First-principles data

hexagonal CdSe (0001)A/rhombohedral Bi₂Te₂Se (0001) by r2SCAN+rVV10 with HSE06 band edges => valence-band offset (CdSe minus Bi₂Te₂Se) 0.117 eV, conduction-band offset (CdSe minus Bi₂Te₂Se) 1.28 eV
cubic GaAs (110)/orthorhombic RuSb₂ (110) by r2SCAN+rVV10 with HSE06 band edges => valence-band offset (GaAs minus RuSb₂) 0.260 eV, conduction-band offset (GaAs minus RuSb₂) 1.04 eV
orthorhombic In₂MgN₄Sn (space group Pmn2₁) by r²SCAN => density 6.03 g cm⁻³, E_compound − E_competing phases 2 meV atom⁻¹, E_coh per atom 3.91 eV atom⁻¹
vertical PbI₂/BiOI heterostructure of monolayers by HSE06 with r2SCAN's spin-orbit shift => calculated energy gap of BiOI 2.01 eV, calculated energy gap of PbI₂ 2.54 eV
InₓGa₁₋ₓAs (x = 0.5)/AlAs₁₋ₓSbₓ (x = 0.25) (substrate: In₀.₂₅Al₀.₇₅As(001)) by HSE06 + spin-orbit coupling => conduction-band offset (AlAs₀.₇₅Sb₀.₂₅ minus In₀.₅Ga₀.₅As) 0.617 eV, valence-band offset (In₀.₅Ga₀.₅As minus AlAs₀.₇₅Sb₀.₂₅) 0.269 eV, calculated energy gap of In₀.₅Ga₀.₅As 0.727 eV, calculated energy gap of AlAs₀.₇₅Sb₀.₂₅ 1.61 eV
cubic MgOSc₃ (space group Pm3̄m) by r²SCAN => density 3.24 g cm⁻³, E_coh per atom 4.65 eV atom⁻¹, total density of states (TDOS) at EF 0.518 per eV per atom
ZnGa2SnP4 (space group P-42m) by r²SCAN => formation energy per atom -0.39 eV atom⁻¹
layered hexagonal MgMoN₂ (0001)/tetragonal ZnP₂ (001) interface by r2SCAN+rVV10 => work of interfacial separation 1.10 J/m^2, shortest interatomic distance across the interface 2.05 Å, interfacial dipole energy -0.525 eV